Calculated properties

compound  case  method  remark  A_iso(²⁹Si) [MHz]  A_dip(²⁹Si) (A∥ = A_iso + 2A_dip) [MHz]
Si  interstitial Zr (Zr_i), charge +2, spin 1, about C3v symmetry, nucleus: Si with 4 Si at 2.34 to 2.46 Å and 1 Zr at 2.85 Å, 2.85 Å from the atom with the most spin, mean of 3 alike  PBEsol on HSE06 geometries  the isotropic part lacks core polarization  -3.06  -5.13